First-principles data

At the transition-state theory on rev-vdW-DF2//r2SCAN+rVV10 level, methoxytrimethylsilane adsorbed on bare Mo(110) surface (10 Pa gas pressure, 1.12 nm² cell) (remark: this method missed its lab check on desorption) shows a log10 of the equilibrium fractional coverage by the intact molecule, ignoring reactions (250 °C) of -6.0.
According to transition-state theory on ωB97M-V//r2SCAN+rVV10, trimethylamine adsorbed on amorphous Al2O3 with 7.2 OH/nm² (10 Pa gas pressure, 1.11 nm² cell) (remark: not checked against measurements; one patch of a glass that a learned potential made; the slab has a lower form) has a log10 of the equilibrium fractional coverage by the intact molecule, ignoring reactions (250 °C) of -0.3.
According to transition-state theory on rev-vdW-DF2//r2SCAN+rVV10, SiH3(NSi2H6) adsorbed on a-Si3N4 with 4.3 NH2/nm² and 4.3 NH/nm² (10 Pa gas pressure, 1.16 nm² cell) (remark: not checked against measurements; one patch of a glass that a learned potential made; the slab has a lower form) has a log10 of the equilibrium fractional coverage by the intact molecule, ignoring reactions (250 °C) of -8.1.
According to transition-state theory on HSE06-D3(BJ)//r2SCAN+rVV10, tricarbonyl(2,3-dimethylbutadiene)ruthenium adsorbed on Si(100)-(2×1), with one H on each dimer atom (1.18 nm² cell, gas at 10 Pa) (remark: not checked against measurements) has a log10 of the equilibrium fractional coverage by the intact molecule, ignoring reactions (250 °C) of -8.2.
According to transition-state theory on optB88-vdW//r2SCAN+rVV10, (cyclopentadienyl)tris(dimethylamido)hafnium adsorbed on a full inhibitor layer of acetylacetone (enol) (bound by Hacac → C5H7O2* + ½ H2; 2.7 per nm²) on bare W(110) surface (10 Pa gas pressure, 1.48 nm² cell) (remark: not checked against measurements; with estimated vibrations) has a log10 of the equilibrium fractional coverage by the intact molecule, ignoring reactions (250 °C) of -6.8.
According to transition-state theory on rev-vdW-DF2//r2SCAN+rVV10, HfCl4 adsorbed on a full inhibitor layer of hexafluoroacetylacetone (enol) (bound by Hhfac → C5HO2F6* + ½ H2; 2.7 per nm²), less one molecule per cell, on bare Cu(111) surface (10 Pa gas pressure, 1.48 nm² cell) (remark: not checked against measurements; with estimated vibrations) has a log10 of the equilibrium fractional coverage by the intact molecule, ignoring reactions (250 °C) of -7.0.
At the transition-state theory on optB88-vdW//r2SCAN+rVV10 level, MoO2Cl2 adsorbed on a full inhibitor layer of acetic acid (bound by AcOH + OH* → C2H3O2* + H2O; 6.7 per nm²) on amorphous HfO2 with 6.7 OH per nm² (1.19 nm² cell, gas at 10 Pa) (remark: not checked against measurements; one patch of a glass that a learned potential made; with estimated vibrations) shows a log10 of the equilibrium fractional coverage by the intact molecule, ignoring reactions (400 °C) of -6.1.
According to transition-state theory on HSE06-D3(BJ)//r2SCAN+rVV10, RuO4 adsorbed on hydroxylated w-ZnO(0001) with 5.6 bridging OH nm⁻² (10 Pa gas pressure, 1.08 nm² cell) (remark: not checked against measurements; includes a rearrangement of the surface; the polar slab has an unscreened field) has a log10 of the equilibrium fractional coverage by the intact molecule, ignoring reactions (250 °C) of -4.6.
At the transition-state theory on optB88-vdW//r2SCAN+rVV10 level, methoxo(methyl)bis(methylcyclopentadienyl)hafnium adsorbed on a full inhibitor layer of bis(dimethylamino)dimethylsilane (bound by SiMe2(NMe2)2 → SiC6H17N2* + ½ H2; 1.9 per nm²) on bare Ru(0001) surface (10 Pa gas pressure, 1.57 nm² cell) (remark: not checked against measurements; with estimated vibrations) shows a log10 of the equilibrium fractional coverage by the intact molecule, ignoring reactions (250 °C) of -6.0.
According to transition-state theory on r2SCAN+rVV10, MoOF4 adsorbed on a full inhibitor layer of acetic acid (bound by AcOH → C2H3O2* + ½ H2; 5.6 per nm²), less one molecule per cell, on TiN (100), bare (10 Pa gas pressure, 1.78 nm² cell) (remark: not checked against measurements; with estimated vibrations) has a log10 of the equilibrium fractional coverage by the intact molecule, ignoring reactions (400 °C) of 0.0.
At the transition-state theory on r2SCAN+rVV10 level, HfCl4 adsorbed on a full inhibitor layer of bis(dimethylamino)dimethylsilane (bound by SiMe2(NMe2)2 + H* → SiC4H12N* + C2H7N; 2.1 per nm²), less one molecule per cell, on amorphous SiO2 with 4.1 OH per nm² (1.45 nm² cell, gas at 10 Pa) (remark: not checked against measurements; one patch of a glass that a learned potential made; the reference layer relaxed to a lower form; the slab has a lower form; with estimated vibrations) shows a log10 of the equilibrium fractional coverage by the intact molecule, ignoring reactions (250 °C) of -2.6.
At the transition-state theory on rev-vdW-DF2//r2SCAN+rVV10 level, H2 adsorbed on a full inhibitor layer of ethanol (bound by EtOH + OH* → C2H5O* + H2O; 5.6 per nm²) on Cu2O(100) with 5.6 bridging OH per nm² (a model of copper's native oxide) (1.43 nm² cell, gas at 10 Pa) (remark: r2SCAN+rVV10 missed its lab check on layers' densities and losses) shows a log10 of the equilibrium fractional coverage by the intact molecule, ignoring reactions (250 °C) of -6.8.